TaPd₂ (Immm) by RPBE + Boltzmann transport (remark: the same calculation in r2SCAN missed its lab check) → electron-phonon resistivity at 373 K along [100] 17.6 μΩ-cm, ρ_b(373 K), phonon-limited 16.1 μΩ-cm, phonon-limited electrical resistivity along c at 373 K 39.1 μΩ-cm, average electrical resistivity over crystal directions at 373 K, phonon scattering only 20.8 μΩ-cm
Al₂Ti (Cmmm), with the a axis shorter than b by r2SCAN + Boltzmann transport (remark: this method missed its lab check) → electron-phonon resistivity at 373 K along [100] 15.9 μΩ-cm, ρ_b(373 K), phonon-limited 22.3 μΩ-cm, phonon-limited electrical resistivity along c at 373 K 29.1 μΩ-cm, average electrical resistivity over crystal directions at 373 K, phonon scattering only 21.1 μΩ-cm
AuCd-type MoPt by r2SCAN + Boltzmann transport (remark: this method missed its lab check) → electron-phonon resistivity at 373 K along [100] 20.4 μΩ-cm, ρ_b(373 K), phonon-limited 17.8 μΩ-cm, phonon-limited electrical resistivity along c at 373 K 40.9 μΩ-cm, average electrical resistivity over crystal directions at 373 K, phonon scattering only 23.1 μΩ-cm
CaCu₂Ge₂ (I4/mmm) by PBEsol + Boltzmann transport (remark: the same calculation in r2SCAN missed its lab check) → electron-phonon resistivity at 373 K along [100] 15.6 μΩ-cm, phonon-limited electrical resistivity along c at 373 K 8.87 μΩ-cm, average electrical resistivity over crystal directions at 373 K, phonon scattering only 12.4 μΩ-cm